DFT results

Sn₂Si₅C₆Ge [P1], neutral antisite Si on the Sn sublattice (next to 2 C), 28-atom cell, from the pure elements; DFT (PBEsol); formation enthalpy: -1.59 eV
Ti₅AlSb₂ (titanium aluminum antimonide) [I4/mcm], (101)-oriented surface, 9.2 Å film; HISS (remark: doubtful: it includes the strain energy of another functional's geometry); surface energy: 1.72 J m⁻²
Ti₅NbCo₆ intermetallic [C2/m], Ir on the Co site (next to 5 Co, 2 Nb and 6 Ti), 1 in 12; hybrid DFT (HSE06) (remark: doubtful: the cell isn't fully relaxed); energy of substitution: -1.78 eV
MgLaYAg [P4mm], (110) surface, 10.6 Å film; hybrid DFT (HSE06); computed E_gap: 0.00 eV
Co₂S₂₅ (cobalt sulfide) [P1], far pair; DFT-LDA (remark: doubtful: it includes the strain energy of another functional's geometry); pair association energy (negative favors association): -1.631 eV
Sc₃ZrCo₈ intermetallic [R3m], neutral Sc-site vacancy (next to 12 Co, 3 Sc and 1 Zr), 36-atom cell; r2SCAN+rVV10; spin polarisation in the vicinity of the Fermi level: -46.96 %; total spin moment per cell: 24.91 μ_B; largest local spin magnetic moment μ_spin: 1.579 μ_B
Ge₃SnSiC₃ [Cm]; DFT (r2SCAN); mixing enthalpy with respect to Fmm2 Ge₃Si₂C₃ and Fmm2 Ge₃Sn₂C₃: -7.729 meV per atom
K₂SnBr₄ (potassium tin bromide) [C2/m], (001)-oriented surface, 15.7 Å film; mBEEF; EA: 2.76 eV
CaSn2Bi2 [R-3m]; DFT (r2SCAN); mean atomic volume: 32.7 Å³/atom
CaLaAgSe₃ (calcium lanthanum silver selenide) [P2₁/m], (010)-oriented surface, 8.3 Å film; N12-SX; ionization potential: 6.16 eV
AuCu₅ intermetallic [Cmmm], (100)-oriented surface, 9.2 Å film; rMS-RPBEl; computed E_gap: 0.00 eV
WNiSi (tungsten nickel silicide), (001)-oriented slab, about 10 Å thick (on the ordered crystal's own axes); DFT (PBEsol); DOS near E_F (about ±0.2 eV): 0.602 states/eV per atom
Cd₂GeAs₄ [Pnma]; hybrid DFT (HSE06) (remark: doubtful: the k-points may have missed a band edge, or a crossing of bands); computed widest band gap in the vicinity of the Fermi level: 0.849 eV; computed occupied-unoccupied gap: 0.849 eV
Ti₅PtZn₂ intermetallic [I4/mmm], (100)-oriented surface, 3.8 Å film; DFT (r2SCAN); electron work function: 3.85 eV
Cu₃Ga₃Se₂Te₄ [C2], Pb on the Cu site (site 1 of 3), 1 in 6; PBEsol+D3(BJ); computed occupied-unoccupied gap: 0.000 eV
In₂AlSb₃ (indium aluminum antimonide) [Cmc2₁], Zn on the Al site, 1 in 4; DFT (PBEsol); unit-cell parameter a: 5.910 Å; b lattice parameter: 6.084 Å; lattice parameter c: 17.06 Å; average distance from the impurity site to the 8 nearest atoms: 3.056 Å; change in cell volume per atom: -0.574 %
Zr4CN3 [P4/mmm], B substituting for C, 1 in 4; r2SCAN+D3(BJ); energy of substitution: 0.94 eV
SrMg₂Zn₂In₂ intermetallic [R3̄m], (112̄0)-oriented surface, 11.5 Å film; GAM; electron work function: 3.57 eV
β-Al2TiO5 [Cmcm], Cu substituting for Al, 1 in 12; r2SCAN+rVV10; energy of substitution: 7.68 eV
ordered Hf₀.₅Ti₀.₅Ge₂ [Amm2], (010)-oriented surface, 3.7 Å film; DFT (r2SCAN); electron work function: 4.41 eV
Ta2Nb5 [R-3m], (0001) surface, 13.3 Å film; HSE12s; computed E_gap: 0.00 eV
PtAu₂Cu₃ intermetallic [C2/m]; r2SCAN+SOC; DOS near E_F (about ±0.4 eV): 0.301 states/eV per atom
ordered Mg₀.₅Zn₀.₅Se [Pmn2₁]; hybrid DFT (HSE06); unit-cell parameter a: 4.113 Å; b lattice parameter: 8.261 Å; lattice parameter c: 5.825 Å; density ρ: 4.155 g/cm3; mean nearest-neighbor separation: 2.494 Å; minimum nearest-neighbour distance: 2.472 Å
TiW2Mn [P4/nmm]; AM05; DOS near E_F (about ±0.4 eV): 0.611 states/eV per atom
TiAlMo12 [P2/m]; mBEEF (remark: doubtful: it includes the strain energy of another functional's geometry); formation energy from the elements: -0.09 eV per atom
NbGa intermetallic [I4₁/amd], (001)-oriented surface, 19.7 Å film; TM; DOS near E_F (about ±0.2 eV): 0.557 states/eV per atom
In3GaAs3Sb [Pmm2], neutral As-on-Sb antisite, 32-atom cell, from the pure elements; DFT (r2SCAN); formation enthalpy: -0.45 eV
Pt₂AgSe₄ (platinum silver selenide) [I4₁/amd], Pd on the Pt site, 1 in 8; hybrid DFT (HSE06) (remark: doubtful: this method may have relaxed the cell to another structure than the given one); energy of substitution: -0.05 eV
Ag₂CdGeSe₂Te₂ [Fmm2], (110)-oriented surface, 9.2 Å film; HISS+SOC; ionization potential: 5.75 eV
stannite-type copper manganese tin selenide; DFT (r2SCAN); DOS near E_F (about ±0.4 eV): 0.104 states/eV per atom; spin polarisation in the vicinity of the Fermi level: 35.48 %; largest local spin magnetic moment μ_spin: 4.399 μ_B
V₆Mo₂Mn intermetallic [C2/m], (001)-oriented surface, 18.9 Å film; DFT (r2SCAN); mean nearest-neighbor separation: 2.466 Å; z_max − z_min of the slab's atomic positions: 17.99 Å; minimum nearest-neighbour distance: 2.319 Å
Cd₃ZnS₃Se [Amm2], Hg on the Cd site (next to 2 S and 2 Se), 1 in 12; r2SCAN+D4 (remark: doubtful: it includes the strain energy of another functional's geometry); energy of substitution: 1.13 eV